First-principles data

| formula | symmetry | system | theory | result |
|---|---|---|---|---|
| BeO₃Zn₂ | Imm2 | fluorine dopant on an oxygen site, 2b position, fractional coordinates 0, 0.5, 0.3 | r2SCAN with HSE06 band edges | transition level ε(1+/0) measured from the VBM 3.52 eV; transition level ε(1+/0) measured down from the CBM 0.06 eV |
| (11-20) cesium nickel trichloride surface | P6₃/mmc | terminated by Cl over CsNiCl, from the bulk band edges | r2SCAN+U+rVV10 | electron affinity 3.78 eV |
| Ba₄InN | Cmcm | - | r2SCAN+rVV10 | out-of-plane distance between a layer's outermost nuclei 7.63 Å; interlayer distance in the bulk crystal 10.45 Å; d_min (interlayer, atom to atom) 4.11 Å |
| SrAgP | P63/mmc | Li on Sr's site, in the growth that favours it most | r2SCAN with HSE06 band edges | formation energy at the VBM for charge state 0 0.62 eV; formation energy at the VBM for charge state -1 0.63 eV |
| BaMoO₃ | P4/mmm | - | r2SCAN+U | net magnetization 0.00 μB per atom |
| (-121) Tm₂(C₂O₄)₃·6H₂O surface | P-1 | terminated by TmC₂O₆H₅ over CO₃H | r2SCAN+rVV10 | vacuum work function 3.71 eV |
| (010) dittmarite-type KNiPO₄·H₂O surface | - | terminated by K over O, from the bulk band edges | DFT-HSE06 | electron affinity -0.05 eV |
| Y1.5Dy0.5O3 | Ia-3 | random alloy | DFT-r2SCAN | heat of formation -3.88 eV per atom |
| GeMg₆O₈ | Fm-3m | magnesium vacancy defect, in the growth limit that most favours this defect | r2SCAN with HSE06 band edges | formation energy at the VBM for charge state +2 3.01 eV; formation energy at the VBM for charge state +1 3.70 eV; formation energy at the VBM for charge state -1 5.40 eV; formation energy at the VBM for charge state -2 7.90 eV |
| (11-20) Nb₃Te₄ surface | P6₃/m | terminated by Nb over Te (out of NbTe₂), 2 Te (out of NbTe₂), Nb and Nb | r2SCAN+rVV10 | vacuum work function 3.98 eV |
| BaSrTi2O6 | I4mm | - | DFT-r2SCAN | cell volume per atom 12.5 Å3/atom |
| La3BeAlS7 | P63 | Mg on La's site, in the growth that favours it most | r2SCAN with HSE06 band edges | formation energy at the VBM for charge state +1 1.16 eV; formation energy at the VBM for charge state 0 1.81 eV; formation energy at the VBM for charge state -1 2.46 eV |
| MgCdZn2Se4 | I-42m | (001) surface, ending in half a plane of Zn over 2 Se | r2SCAN+rVV10 | scalar surface stress ½ Tr f (positive if tensile) -0.2 N/m |
| magnesium molybdate | C2/c | - | r2SCAN+rVV10 | exfoliation energy (E_exf) 25.3 meV/Å^2; exfoliation energy 49 meV per atom; ionization potential of the 2D sheet 8.45 eV; 1L electron affinity 4.74 eV; out-of-plane distance between a layer's outermost nuclei 4.40 Å |
| 8H-silicon carbide | - | carbon vacancy defect, Wyckoff position 2b at (1/3, 2/3, 0.22) | r2SCAN with HSE06 band edges | spectral width of the emission at T = 300 K (h⁺ capture, initial q = +1) 0.49 eV |
| (100) tetragonal magnesium orthotitanate surface | - | terminated by half a plane of O over 2 Mg and, on the other side, terminated by half a plane of O over Mg₃TiO₄, 2 O and 2 Ti | DFT-r2SCAN | mean E_surf 1.67 J m-2; energy of occupied surface states above the valence band maximum 0.47 eV; mean surface stress (fxx + fyy)/2 (tension positive) 0.4 N/m |